Simulation summary

Q: What does PBEsol give for MoS2: monolayer MoS2 with 2 C and 2 H added, and 2 S removed, structure 7c1d44?
A: The E − E_initial is -0.40 eV.

Q: What does DFT (r2SCAN) give for CeNiGe in #62?
A: The net spin moment is 0.0 μ_B/atom.